Simulation summary

aqueous conversion of [Ba(C4H4O6)(OH)(H2O)5]⁻ (distorted dodecahedral, singlet, ligand bound by 2 carboxyl O, protonated at alcohol O ×2) to [Ba(C4H4O6)(OH)(H2O)4]⁻ (capped trigonal prismatic, singlet, ligand bound by 2 carboxyl O, protonated at alcohol O ×2), balanced by liquid water; ligand, in any protonation state: L-tartrate | LC-ωPBE-D3(BJ)/SMD//B3LYP-D4 with no outer waters (remark: not checked against measurements) | ΔG° at 25 °C -1.3 kJ mol⁻¹
CaF2 [Fm-3m], Na on Ca's site next to Na on Ca's site, in its lowest form at each charge | HSE06 (remark: the spin is unsure; the supercell may bias an open shell's anisotropy; not checked against measurements) | Fermi level above E$_{V}$ at which the stable charge state changes between 0 and -1, for a hydrostatic volume change of -1.5% 1.316 eV | Fermi level above E$_{V}$ at which the stable charge state changes between 0 and -1, for a hydrostatic volume change of +1.5% 1.326 eV | (0/-1) transition level above the valence band maximum under -2% biaxial (001) in-plane strain, for the lowest-energy orientation 1.286 eV | (0/-1) transition level above the valence band maximum under +2% biaxial (001) in-plane strain, for the lowest-energy orientation 1.252 eV | ε(0/-1) − E$_{VBM}$ for the lowest-energy orientation under [110] uniaxial stress at -1% strain 1.316 eV | ε(0/-1) − E$_{VBM}$ for the lowest-energy orientation under [110] uniaxial stress at +1% strain 1.320 eV
H-terminated Si$_{0.5}$Ge$_{0.5}$(100)-(2×1) (one H per dimer atom), band of the Ge-H stretch of GeH bonded to Ge and two Si (one mode per cell) at the reacting site after the step Si-H* + Hf(NEtMe)4 → Si-Hf(NEtMe)3* + HNEtMe, cell area 1.2 nm² | r²SCAN+rVV10 (remark: not checked against measurements; one random arrangement of the alloy; the product may have lower forms) | IR band intensity per simulation cell (electric field along the surface normal) 23 km/mol
glassy HfOF$_{2}$, reaction Hf(acac)3* + F* + Sn(acac)2(g) → Hf(acac)4* + SnF(acac)(g) at a top Hf atom (originally bonded to 6 F), 1.39 nm² surface cell | RPBE//r²SCAN+rVV10 (remark: not checked against measurements; a state may be metastable; crowded by its periodic images; one site of one small amorphous model) | ligand-uptake reaction energy 1.95 eV
gas-phase reaction Mo(CO)5(NCMe) → Mo(CO)5 + MeCN, NCMe: acetonitrile | a collision-limit estimate on r²SCAN-D4//PBE0-D3(BJ) (remark: not checked against measurements) | upper-limit estimate of log10(k$_{∞}$ / s⁻¹) at T = 200 °C 3.4 | upper-limit estimate of log10(k$_{∞}$ / s⁻¹) at T = 300 °C 5.9 | upper-limit estimate of log10(k$_{∞}$ / s⁻¹) at T = 400 °C 7.7
α-cristobalite SiO$_{2}$ (101) with silanol number α$_{OH}$ = 4.9 nm⁻² (single silanols), O atom (in C8H24N4O3Ta; bonded to C, O and Ta) of the adsorbed product of the step O-Ta(NMe2)4* + O3 → O-Ta(NMe2)3(NMeCH2-OOOH)* (earlier: Ta(NMe2)5 binds at O-H and loses NMe2 as HNMe2), adsorption density 0.61 nm⁻² | r²SCAN ΔSCF on r²SCAN+rVV10 geometries (remark: its lab check passed, but had no case like this; the product may have lower forms; less sure, as electrons probably drifted into a level that the hole pulls down) | O 1s BE (vs. E$_{vac}$ of the adsorbate-free surface, one-point calibration to experiment) 538.78 eV | ΔBE(O 1s) vs. the substrate peak 0.80 eV | core-hole screening contribution to the O 1s BE shift relative to the substrate signal -1.12 eV
dissociation of adsorbed H$_{2}$O into adsorbed OH and H on Ru(10-15) with 1.8 preadsorbed Cp ligands per nm², surface cell area 1.69 nm² | RPBE//rev-vdW-DF2 (remark: not checked against measurements) | surface reaction energy ΔE, each adsorbate in its own cell -0.83 eV
reconstructed a-Al$_{2}$O$_{3}$ surface with OH, where Br has displaced OH at 0.9 per square nanometre, recoil ejection of Br from the surface, outward normal impulse on the bromine atom, bound to 1 surface aluminum atom and recessed 0.55 Å from the highest atom, recoil energy 6.992 eV, one trajectory in a 1.11 nm² cell at 0 K | r²SCAN molecular dynamics (remark: the fragment may still share charge with the slab where its flight was stopped; a learned potential made the glass) | force on bromine directed back towards the surface at 13.3 fs 1.86 eV/Å | force on bromine directed back towards the surface at 26.8 fs 1.91 eV/Å | force on bromine directed back towards the surface at 40.3 fs 1.69 eV/Å | force on bromine directed back towards the surface at 56.8 fs 1.32 eV/Å | force on bromine directed back towards the surface at 73.3 fs 1.02 eV/Å | force on bromine directed back towards the surface at 92.8 fs 0.83 eV/Å
amorphous Ga-Zn mixed oxide with a molar Ga-to-Zn ratio of 1:5, O atom (bonded to 1 Ga and 3 Zn; 2.80 Å from the defect) at an O vacancy (charge 0; the missing O was bonded to 1 Ga and 2 Zn; nearest metals Zn at 1.6 Å, Zn at 1.6 Å, Ga at 2.4 Å, Zn at 2.7 Å and Zn at 2.8 Å) | HSE06 on r²SCAN geometries (remark: such values missed their lab check; a learned potential made the glass) | ¹⁷O quadrupolar coupling constant C_Q -2.93 MHz
H adatom on Si-terminated NbSi$_{2}$(10-12) at an Si precoverage of 13.7 nm⁻², surface cell area 1.53 nm² | RPBE//rev-vdW-DF2 (remark: the same calculation in rev-vdW-DF2 missed its lab check on clean surfaces; the layer has a lower arrangement that the search missed) | ΔE$_{f}$ (vs. H$_{2}$(g)) -0.35 eV | E$_{ads}$ − E$_{ads}$(clean surface), positive if weaker -0.03 eV
amorphous ZrF4, reaction Zr* + 4 F* + 4 CH4(g) → Zr vacancy + Zr(CH3)4(g) + 4 HF(g) at a top Zr atom (originally bonded to 6 F), 1.39 nm² cell | ωB97M-V//r²SCAN+rVV10 (remark: r2SCAN+rVV10 missed its lab check on which materials etch; one site of one small amorphous model) | net reaction energy per atom removed 12.81 eV
bare WC(0001), ending in W, ordered monolayer of the phosphonic acid C4H11O3P (R-PO(OH)2 → RPO3H* + ½ H2, R = butyl) | optB88-vdW on rev-vdW-DF2 geometries (remark: this kind of calculation missed its lab check) | surface coverage that minimizes the energy per molecule (out of 3.42, 3.9 and 4.55) 4.55 molecules/nm²
hydrogen-terminated silicon (111) with one hydrogen atom on each outermost silicon atom, F atom (bonded to Ta; F-Ta 1.88 Å; one of 4 alike) of intact adsorbed TaF5, adsorption density 0.87 nm⁻² | r²SCAN ΔSCF on r²SCAN+rVV10 geometries (remark: not checked against measurements) | F 1s core-level shift vs. the mean of the 5 F atoms bonded to Ta in gas-phase TaF$_{5}$ -2.58 eV | initial-state contribution to the F 1s XPS shift relative to F bonded to Ta in the isolated TaF$_{5}$ molecule, averaged over 5 such atoms -0.98 eV | screening contribution to the F 1s CLS with respect to F bonded to Ta in TaF$_{5}$(g), averaged over 5 such reference atoms -1.60 eV
cleavage of the Sc–O bond by aqueous F⁻ in the ScCl$_{2}$(H$_{2}$O)-OSc(OH)$_{2}$(H$_{2}$O) cluster model of Sc$_{2}$O$_{3}$, 3 additional explicit waters, etchant concentration 1 mol/L, via initial coordination of the entering group to the metal | ωB97M-V/SMD//B3LYP-D4 (remark: this method missed its lab check; includes the metal's uptake of water; the metal may hold too few waters; forms with a further bridge, which can be much lower, were left out) | relative Gibbs energy of the pre-reactive complex (25 °C, separated reactants as zero) -87.5 kJ mol⁻¹ | first transition-state free energy referenced to the reactants at infinite separation (scandium–fluorine bond formation, 25 °C) -53.1 kJ mol⁻¹ | relative free energy of the pre-cleavage intermediate carrying a new non-aqua ligand on the metal (25 °C, sum of isolated reactants set to zero) -125.2 kJ mol⁻¹ | Gibbs free energy ΔG at 25 °C of the second transition state, in which the Sc–O bond breaks and H is transferred, referenced to infinitely separated reactants -74.1 kJ mol⁻¹ | ΔG$_{PC}$ relative to isolated reactants (T = 25 °C) -92.8 kJ mol⁻¹
clean Ag(111) single-crystal surface, ordered monolayer of the phosphonic acid C11H25O3P (R-PO(OH)2 → RPO3H* + ½ H2, R = undecyl) | rev-vdW-DF2 (remark: not checked against measurements; a small difference, which magnifies errors) | grafting energy per additional molecule between grafting densities of 3.47 and 3.97 nm⁻² (negative = favourable) -2.4 eV | grafting energy per additional molecule between grafting densities of 3.97 and 4.63 nm⁻² (negative = favourable) -1.5 eV
(010) surface of fluorinated β-Ga$_{2}$O$_{3}$, 11.6 F atoms/nm², ligand transfer F* + GeCl4 → Cl* + GeFCl3, which hands Cl to a top Ga atom (originally bonded to 3 F and 2 O), 1.37 nm² surface cell | ωB97M-V//r²SCAN+rVV10 (remark: not checked against measurements; the ligand ends on another atom; the surface is metastable, as it has a lower form) | energy of the separated products relative to the most strongly bound state found 1.04 eV